formula  case  theory  remark  result
Ti(CH₃)₂* dissociation into Ti(CH₂)(CH₃)* and H* on the Si-terminated C49-TiSi₂(021) surface (a < c < b)  -  optB88-vdW//rev-vdW-DF2  the same calculation in rev-vdW-DF2 missed its lab check; a bond is so stretched that an adsorbate may be little more than its pieces; the barrier may be far too high, as the path may not begin at the reactant's lowest pose  activation energy from the adsorbed reactant 0.73 eV
baddeleyite-type HfO₂  point defect Nb_Hf, charge -1, spin 1, about C1 symmetry, nucleus: Hf with 7 O at 2.05 to 2.26 Å, 3.39 Å from the atom with the most spin  DD-PBE0 on HSE06 geometries  -  net unpaired spin inside the atomic Voronoi polyhedron 0.010 electrons